HSE06 hybrid DFT run on hexagonal close-packed tantalum finished: mean density of states in a window of roughly ±0.2 eV centred on EF = 1.030 states/eV per atom
r2SCAN meta-GGA run on AgH2OCl (space group Pmma), +2% (001) biaxial strain finished: longest Cl bond length in the first coordination shell = 2.220 Å, perpendicular strain ε⊥ along the (001) normal = -2.767 %
r²SCAN+D3(BJ)-ATM run on GeH3Cl (space group Cmc21), at 2 GPa finished: theoretical min. direct gap = 5.213 eV
r2SCAN meta-GGA run on YFe2CoC (space group P4/mmm) finished: enthalpy of formation = 0.10 eV/atom